Computed values

* gaseous Si(SiMe3)F2, name: difluoro(trimethylsilyl)silicon: r2SCAN-D4//ωB97X-D3(BJ) (remark: not checked against measurements) vertical ionization energy 7.74 eV, vertical electron affinity 0.75 eV, adiabatic electron affinity 1.36 eV, anion vertical detachment energy 1.83 eV
* gaseous SiOClBr, name: bromochlorooxosilicon: r2SCAN-D4//ωB97X-D3(BJ) (remark: this method's mean absolute error is over its lab check's limit) vertical ionization energy 10.71 eV
* gaseous Sn(OH)2, name: dihydroxotin: CCSD(T)//ωB97X-D3(BJ) (remark: not checked against measurements) vertical ionization energy 9.96 eV, adiabatic ionization energy 9.57 eV, vertical electron affinity 0.31 eV, adiabatic electron affinity 0.52 eV, anion vertical detachment energy 0.84 eV
* gaseous TeOBr2, name: dibromooxotellurium: r2SCAN-D4//ωB97X-D3(BJ) (remark: not checked against measurements) vertical ionization energy 10.10 eV, adiabatic ionization energy 9.94 eV, vertical electron affinity 1.23 eV, adiabatic electron affinity 2.89 eV, anion vertical detachment energy 3.88 eV
* gaseous BMe(NMe2), name: (dimethylamido)(methyl)boron: B2GP-PLYP-D3(BJ)//ωB97X-D3(BJ) (remark: not checked against measurements) vertical ionization energy 6.93 eV, adiabatic ionization energy 5.60 eV
* gaseous SiEt, name: ethylsilicon: PBE0-D3(BJ)//ωB97X-D3(BJ) (remark: not checked against measurements) vertical ionization energy 7.10 eV, adiabatic ionization energy 6.81 eV, vertical electron affinity 0.89 eV, anion vertical detachment energy 1.02 eV
* gaseous TaO2F, name: fluorodioxotantalum: PBE0-D3(BJ)//ωB97X-D3(BJ) (remark: not checked against measurements) vertical ionization energy 10.70 eV, adiabatic ionization energy 10.41 eV, vertical electron affinity 2.61 eV, adiabatic electron affinity 2.68 eV, anion vertical detachment energy 2.92 eV
* gaseous TiCl3(OSiMe3), name: trichloro(trimethylsiloxo)titanium: PBE0-D3(BJ)//ωB97X-D3(BJ) (remark: not checked against measurements) vertical ionization energy 10.31 eV, adiabatic ionization energy 9.52 eV, vertical electron affinity 1.56 eV, adiabatic electron affinity 2.26 eV, anion vertical detachment energy 2.88 eV
* gaseous Ir(SiH3)(CO)4, name: tetracarbonyl(silyl)iridium: PBE0-D3(BJ)//ωB97X-D3(BJ) (remark: not checked against measurements) vertical ionization energy 9.10 eV, adiabatic ionization energy 7.84 eV, adiabatic electron affinity 1.06 eV, anion vertical detachment energy 2.21 eV
* gaseous EtCHO, name: propanal: CCSD(T)//ωB97X-D3(BJ) vertical ionization energy 10.13 eV, adiabatic ionization energy 9.97 eV
* gaseous MoCp(CO)(NO), name: carbonyl(cyclopentadienyl)(nitrosyl)molybdenum: r2SCAN-D4//ωB97X-D3(BJ) (remark: not checked against measurements; the double hybrid and the other functionals disagree) vertical ionization energy 7.18 eV, adiabatic ionization energy 7.03 eV
* gaseous GaH3(PMe3), name: trihydrido(trimethylphosphine)gallium: ωB97M-V//ωB97X-D3(BJ) (remark: not checked against measurements) vertical ionization energy 9.48 eV, adiabatic ionization energy (the cation is in loosely held pieces) 7.54 eV